The Va<sub>O</sub>–Sn<sub>Hf</sub> complex in monoclinic HfO<sub>2</sub> (O site, CN = 3 (Hf), d<sub>avg</sub> = 2.08 Å, M = 0 μB (q = 0), 1 μB (q = -1)) was studied in DFT-r2SCAN (remark: from an extrapolated curve; such barriers missed their lab check, and real ones can be far lower), where its classical capture barrier from the configuration-coordinate curves (electron capture at charge 0) equals 0.02 eV and its Marcus capture barrier (electron capture at charge 0) equals 0.02 eV.